Simulation summary

DD-r2SCAN gives Cu on La's site in hexagonal La2O3 (P-3m1) (in its lowest form at each charge) (remark: the supercell may bias an open shell's anisotropy; not checked against measurements) a lowest principal value of the elastic dipole (positive if it expands the crystal) (charge -1, Fermi level at the valence band top) of -8.0 eV, a middle principal value of the elastic dipole (positive if it expands the crystal) (charge -1, Fermi level at the valence band top) of -0.5 eV and a highest principal value of the elastic dipole (positive if it expands the crystal) (charge -1, Fermi level at the valence band top) of 2.1 eV. r2SCAN on r2SCAN+rVV10 geometries predicts that intact adsorbed SiH(NMe2)3 on bare (110) face of RuAl (surface concentration Γ = 1.00 nm⁻²) (remark: at best metastable, as a reacted form is lower) has a work function with the adsorbate of 2.99 eV. transition-state theory on rev-vdW-DF2//r2SCAN+rVV10 gives the reaction OH* + CF3COOH → O2CCF3* + H2O (surface group's replacement) on hydroxylated rutile SnO2(110), with 4.7 terminal OH and 4.7 bridging OH per nm² (1.29 nm² cell) (remark: not checked against measurements; sensitive to the slab's thickness) a log10 of the rate of crossing the barrier in s⁻¹ (from the gas at 1 Torr, per free site, 100 °C) of -2.9, a log10 of the rate of crossing the barrier in s⁻¹ (from the gas at 1 Torr, per free site, 200 °C) of -2.4, a log10 of the rate of crossing the barrier in s⁻¹ (from the gas at 1 Torr, per free site, 300 °C) of -2.1, a log10 of the rate of crossing the barrier in s⁻¹ (from the gas at 1 Torr, per free site, 400 °C) of -1.8, a log10 of the rate constant of crossing the barrier in s⁻¹ (from the adsorbed state, 100 °C) of -0.3 and a log10 of the rate constant of crossing the barrier in s⁻¹ (from the adsorbed state, 200 °C) of 2.3. RPBE//rev-vdW-DF2 gives orthorhombic V₂B₃ (Cmcm, no. 63) (remark: not checked against measurements) a harmonic enthalpy of formation at 298 K of -0.791 eV/atom. transition-state theory on rev-vdW-DF2//r2SCAN+rVV10 predicts that MoCl5 adsorbed on a full inhibitor layer of acetic acid (bound by AcOH + OH* → C2H3O2* + H2O; 3.9 per nm²), less one molecule per cell, on a-Ta₂O₅ with a surface OH coverage of 4.7 per nm² (10 Pa gas pressure, 1.27 nm² cell) (remark: not checked against measurements; one patch of a glass that a learned potential made; the slab has a lower form; with estimated vibrations) has a log10 of the equilibrium fractional coverage by the intact molecule, ignoring reactions (400 °C) of -2.7. RPBE predicts that Cu diffusion along the (11-24)[1-100] symmetric tilt grain boundary in hcp Ru (remark: the same calculation in r2SCAN missed its lab check) has a segregation energy from its most stable site in bulk Ru (negative if bound) of -0.60 eV. r2SCAN ΔSCF on r2SCAN+rVV10 geometries gives a surface N atom (bonded to 3 Si; 1.1 Å below the surface's top heavy atom; one of 3 alike) of β-Si3N4(0001) with 6.0 F and 6.0 NH per nm² (remark: its lab check passed, but had no case like this) a core-level N 1s binding energy (from the vacuum level, calibrated to one measured line) of 402.82 eV, a core-level N 1s binding-energy shift (relative to the substrate's own line) of 0.11 eV, an initial-state part of the N 1s shift (relative to the substrate's own line) of -0.10 eV and a final-state (screening) part of the N 1s shift (relative to the substrate's own line) of 0.21 eV. optB88-vdW//rev-vdW-DF2 predicts that the reaction MoOBr4* → MoOBr3* + Br* on Si-terminated Mo3Si(110) (remark: the same calculation in rev-vdW-DF2 missed its lab check) has an activation barrier from the adsorbed reactant of 0.09 eV and an energy of the transition state relative to the gas-phase reactant of -3.71 eV. r2SCAN+rVV10 gives a shorted capacitor of polar (Pca21) Hf0.5Zr0.5O2 (001) between N-ended WN(0001) electrodes (8 cation planes thick, ordered alloy, NiAs-type WN strained to fit the film, abrupt single-domain model, polarization counted from cubic fluorite, planes counted from the interface that the polarization points away from) (remark: not checked against measurements; the electrode is strained by up to 7.2%; the relaxation didn't fully converge; an electrode reconstructed) a density of states at the Fermi level in cation plane 1 of 0.013 per eV per cation, a density of states at the Fermi level in cation plane 2 of 0.00036 per eV per cation, a density of states at the Fermi level in cation plane 3 of 2.3e-05 per eV per cation, a density of states at the Fermi level in cation plane 4 of 2.1e-06 per eV per cation, a density of states at the Fermi level in cation plane 5 of 7.4e-06 per eV per cation and a density of states at the Fermi level in cation plane 6 of 9.7e-05 per eV per cation. RPBE//rev-vdW-DF2 predicts that the loss of one H atom from adsorbed CHCHCHCHCHCHCCH to the Cu(111) surface, leaving CHCHCHCHCHCHCC* and H* has an activation barrier from the adsorbed reactant of 1.43 eV. LAK on r2SCAN geometries predicts that a Ga atom (neighbours O at 1.82, 1.83, 1.85 and 1.88 Å; nearest metal Ga at 2.85 Å; 4.77 Å from the defect) at an O vacancy holding one H (charge 0; as H on metal; the missing O was bonded to 2 In and 1 Ga; nearest metals Ga at 1.7 Å, In at 2.7 Å, Zn at 3.3 Å, Ga at 3.3 Å and In at 3.4 Å) in low-density amorphous structure of InGaZnO₄ at 4.75 grams per cubic centimetre (remark: a learned potential made the glass) has a net s spin on the atom (in its PAW sphere) of 0.002 electrons, a net p spin on the atom (in its PAW sphere) of 0.002 electrons and a net d spin on the atom (in its PAW sphere) of 0.001 electrons. collision theory for hard spheres 5 Å across gives the gas-phase oxidative addition IrCp(CO) + H2 → IrH2Cp(CO) (remark: not checked against measurements; no saddle was found, and the real rate may be far lower; needs a change of spin, so may be far slower; may be far slower at low pressure) a log10 of an upper bound on the rate constant in cm³ molecule⁻¹ s⁻¹ (100 °C, singlet path, high-pressure limit) of -8.8, a log10 of an upper bound on the rate constant in cm³ molecule⁻¹ s⁻¹ (200 °C, singlet path, high-pressure limit) of -8.8, a log10 of an upper bound on the rate constant in cm³ molecule⁻¹ s⁻¹ (300 °C, singlet path, high-pressure limit) of -8.7 and a log10 of an upper bound on the rate constant in cm³ molecule⁻¹ s⁻¹ (400 °C, singlet path, high-pressure limit) of -8.7. ωB97X-D3(BJ) predicts that the gas-phase ligand-exchange reaction TiCl₄ + SiH₃N(CH₃)₂ → Ti(N(CH₃)₂)Cl₃ + SiH₃Cl has a Ti-Cl distance (reacting bond in the first reactant) of 2.16 Å, a Ti-Cl Mayer bond order (reacting bond in the first reactant) of 1.20, a Hirshfeld charge on the Ti in the first reactant of 0.42 e, a Si-N distance (reacting bond in the second reactant) of 1.72 Å, a Si-N Mayer bond order (reacting bond in the second reactant) of 1.11 and a Hirshfeld charge on the Si in the second reactant of 0.34 e. r2SCAN+rVV10//rev-vdW-DF2 predicts that the reaction AlH2(Cp)* → AlH2* + (Cp)* on Al/Ni-terminated NiAl(110) (remark: this method puts whole depositions too far uphill) has a reaction energy (each species adsorbed separately) of 0.20 eV. HSE06 on r2SCAN geometries gives an O atom (bonded to 3 In and 1 Zn; 3.57 Å from the defect) at interstitial H (charge +1; as a hydroxyl; nearest metals In at 2.6 Å, Zn at 2.6 Å, In at 2.7 Å, In at 3.1 Å and In at 3.2 Å) in amorphous oxide of In and Zn in the atomic ratio 2:1 (remark: such values missed their lab check; a learned potential made the glass; includes a lasting rearrangement of the glass) a quadrupole coupling C_Q of ¹⁷O of 2.79 MHz. rev-vdW-DF2 gives the band of the Si-H stretch of SiH bonded to Si (one mode per cell) at the reacting site after the step SiH2CH3* → SiH* + CH4(g) (at two bonded surface atoms (Si-SiH2CH3 and Si-H)) on otherwise H-covered Si(110) (1.3 nm² cell) (remark: not checked against measurements; the product may have lower forms) an infrared intensity (per cell, field normal to the surface) of 6.0 km/mol.